With LDA, we obtain for HInO2 (Pnnm, No. 58) an energy difference ΔE with respect to the Pmn21 phase of 0.21 meV atom⁻¹. Calculations on CuAu-ordered GaAlN2 (P-4m2) with PBE+D3(BJ) (remark: doubtful: it includes the strain energy of another functional's geometry) yield an energy difference ΔE with respect to the Pmn21 phase of 7.62 meV atom⁻¹. With MACE-MPA-0 (machine-learned potential), we obtain for 2H-tungsten ditelluride (P6_3/mmc, No. 194) (remark: doubtful: it includes the strain energy of another functional's geometry) an energy difference ΔE with respect to the Pmn21 phase of 29.05 meV atom⁻¹. With MACE-MPA-0 (machine-learned potential), we obtain for HGaO2 (P2_13, No. 198) an energy difference ΔE with respect to the Pmn21 phase of 99.23 meV atom⁻¹. With r²SCAN, we obtain for MgZnO2 (R-3m, No. 166) (remark: doubtful: it includes the strain energy of another functional's geometry) an energy difference ΔE with respect to the Pmn21 phase of -25.16 meV atom⁻¹.